Calculated properties

- silicon, complex of a substitutional Al impurity and a substitutional Au impurity, charge +1, spin 1/2, about Cs symmetry, nucleus: Si with 4 Si at 2.33 to 2.36 Å, 6.17 Å from the atom with the most spin, mean of 2 alike: DD-PBE0 on HSE06 geometries (remark: the isotropic part lacks core polarization) ²⁹Si isotropic hyperfine coupling constant -6.10 MHz, ²⁹Si anisotropic hyperfine parameter b (with A∥ = a + 2b) -3.77 MHz